wurtzite ZnO, complex of Li at an interstitial site and a substitutional N impurity at the O site, charge +1, spin 1/2, about Cs symmetry, nucleus: Zn with 3 O at 1.93 to 1.94 Å and 1 N at 2.18 Å, 2.18 Å from the atom with the most spin
functional: PBEsol on HSE06 geometries
quadrupole coupling eQVzz/h of ⁶⁷Zn: 29.3 MHz
net spin on the atom (in its Voronoi cell): 0.059 electrons

ZnGaInO$_4$ (P2/m), complex of antisite Zn on the Ga sublattice and a substitutional Li impurity at the Zn site, Ga and Zn ordered in rows, charge +1, spin 3/2, about C1 symmetry, nucleus: Zn with 5 O at 1.94 to 2.20 Å, part of the defect, 5.18 Å from the atom with the most spin
functional: HSE
remark: the sign means little, as η is near 1
quadrupole coupling eQVzz/h of ⁶⁷Zn: -16.8 MHz
field-gradient asymmetry η: 0.95

rutile SnO$_2$, complex of a substitutional Zn impurity at the Sn site and a substitutional Nb impurity at the Sn site, charge 0, spin 1/2, about Cs symmetry, nucleus: Zn with 5 O at 2.00 to 2.27 Å, part of the defect, 2.27 Å from the atom with the most spin
functional: r2SCAN on HSE06 geometries
quadrupole coupling eQVzz/h of ⁶⁷Zn: 18.6 MHz
net spin on the atom (in its Voronoi cell): -0.005 electrons

corundum (Al$_2$O$_3$), complex of a substitutional Zn impurity at the Al site and a substitutional Y impurity at the Al site, charge +1, spin 1, about C1 symmetry, nucleus: Zn with 4 O at 1.87 to 2.05 Å, part of the defect, 2.51 Å from the atom with the most spin
functional: DD-PBE0 on HSE06 geometries
quadrupole coupling eQVzz/h of ⁶⁷Zn: 35.6 MHz
net spin on the atom (in its Voronoi cell): 0.011 electrons